Simulation summary

DFT-r2SCAN gives orthorhombic Ni₆MoSb (Pmm2) a DOS(E_F) of 0.74 per eV per atom. DFT-r2SCAN gives YSc2Ag (P4mm) a DOS(E_F) of 0.86 per eV per atom.